First-principles data

[transition-state theory on r²SCAN+rVV10 (no better than guessing on published processes)] clean W(110) vs. a-Si3N4 bearing 4.3 NH2/nm² and 4.3 NH/nm², initial uptake of MoCl5 after the inhibitor benzenethiol (100 Pa; a layer with a one-molecule gap in each cell wherever it stays), precursor at 10 Pa (remark: this method missed its lab check on sticking probabilities; first steps on ideal surfaces, not a film's selectivity; one patch of a glass that a learned potential made; the slab has a lower form; this approach missed its lab check on selectivity; uptake on Si3N4 may be too high; uptake on W(110) is rough): log10 of the uptake rate on W(110) over that on Si3N4 (250 °C) = 0.0, log10 of the uptake rate on W(110) over that on Si3N4 (400 °C) = 0.1, log10 of the uptake rate on W(110) over that on Si3N4 (550 °C) = 1.4